## Co1 I1 S1 [C2/m, No. 12]
GW (G0W0@PBEsol) results
calculated smallest direct gap: 0.742 eV

## Au1 La3 S6(110) slab [P-1, No. 2], d_slab = 3.6 Å
DFT-HSE06 results
calculated smallest direct gap: 1.859 eV

## Pb1 Se5 Sr4(100) slab [I4/m, No. 87], d_slab = 4.9 Å
HISS+SOC results
calculated smallest direct gap: 1.124 eV

## Hf3 S4 Se6 Zr2 [Cm, No. 8]
HSE06+D3 results
calculated smallest direct gap: 1.386 eV

## Bi1 La3 Se2(10-10) slab [P-3m1, No. 164], d_slab = 3.8 Å
DFT-HSE06 results
remark: doubtful
calculated smallest direct gap: 0.656 eV

## Ga1 In3 N4 [R-3m, No. 166]
DFT-HSE06 results
calculated smallest direct gap: 1.401 eV

## N2 S2 Sr5 [C2/m, No. 12]
HISS results
calculated smallest direct gap: 2.178 eV

## Ge1 Si1(001) slab [Pnnm, No. 58], film thickness: 7.9 Å, termination: H
DFT-r2SCAN results
calculated smallest direct gap: 1.454 eV

## Cu2 Ge1 Hg1 S2 Se2(110) slab [Fmm2, No. 42], d_slab = 14.0 Å
HSE12 results
calculated smallest direct gap: 0.886 eV

## Cd2STe [Pmc21]
HISS+SOC results
calculated smallest direct gap: 1.729 eV

## Au1 Br4 Tl1 [C2/m, No. 12], sheet, layer count 1
HISS+SOC results
calculated smallest direct gap: 2.169 eV

## As2 Cs2 Ga2 O1, (110) film, thickness: approx. 8 Å, indexing: ordered cell, substitution: Tl for outermost Cs
HISS results
calculated smallest direct gap: 2.288 eV

## Ag1 B1 S2(001) slab [C2/c, No. 15], d_slab = 4.6 Å
HSEsol results
calculated smallest direct gap: 3.305 eV

## Cs2 Sn1 Te4 Zn2(010) slab [C2/m, No. 12], d_slab = 6.7 Å
DFT-HSE06 results
calculated smallest direct gap: 1.803 eV

## Cd3 Hg2 S3 Se2(100) slab [C2, No. 5], d_slab = 4.7 Å
DFT-PBEsol results
calculated smallest direct gap: 2.231 eV

## Na1 O2 Tl1 [I4_1/amd, No. 141]
r2SCAN+D3(BJ) results
calculated smallest direct gap: 1.827 eV